Calculations on a (010)-oriented surface of ordered GeS₀.₅Te₀.₅ (Cm) (17.9 Å film) with DFT-PBEsol yield an electron affinity of 4.1 eV.
Calculations on a (100)-oriented surface of FeB-type hafnium monosilicide (13.7 Å film) with rVV10 yield a density of states within about 0.2 eV of the Fermi level of 0.556 states/eV per atom.
With revPBE, we obtain for a (110)-oriented surface of Fe (elemental iron) (Fm-3m) (6.0 Å film) (remark: doubtful) a density of states within about 0.2 eV of the Fermi level of 1.909 states/eV per atom.
Calculations on Cs₂PbSnI₆ (cesium lead tin iodide) (Pmc2₁) with SevenNet-0 (machine-learned potential) yield a volume of 49 Å³ per atom.
Calculations on a (001)-oriented surface of WMo₂Si₆ (tungsten molybdenum silicide) (C222) (13.1 Å film) with PET-OMAD-S (machine-learned potential) yield a surface energy of 1.8 J/m².
With DFT-PBE, we obtain for ordered Sn₀.₇₅Si₀.₂₅C (P-43m) a Vickers hardness (empirical estimate) of 15.08 GPa, a longitudinal speed of sound in a polycrystal of 6.722 km/s, a transverse speed of sound in a polycrystal of 4.048 km/s and an elastic Debye temperature of 543.8 K.
With r²SCAN+rVV10, we obtain for P substituting for O (2-fold site) in Al2O3 (Pnnm) (8.33% P) a net spin moment of the cell of 1 μB and a largest spin moment on one atom of 0.362 μB.
Calculations on the (100) surface of ThCu2Si2 (I4/mmm) (8.2 Å film) with r²SCAN+D3(BJ)-ATM yield a density of states within about 0.2 eV of the Fermi level of 0.434 states/eV per atom.
With DFT-PBEsol, we obtain for ordered Ba₀.₇₅Sr₀.₂₅ (Fm-3m) a volume of 56 Å³ per atom.
Calculations on neutral interstitial Ti in BaPbTi₂O₆ (barium lead titanium oxide) (I4mm) (30-atom cell, from the pure elements) with DFT-PBEsol yield a formation energy of 2.5 eV.
With DFT-PBEsol, we obtain for a neutral N interstitial defect in Ti-Ta-Al compound TiTaAl₆ (P4/mmm) (32-atom cell, from the pure elements) a formation energy of -0.6 eV.
With DFT-PBE, we obtain for a (110) film of TiH2 (about 8 Å thick, with Lu for the outermost Ti) a density of states within about 0.2 eV of the Fermi level of 0.441 states/eV per atom.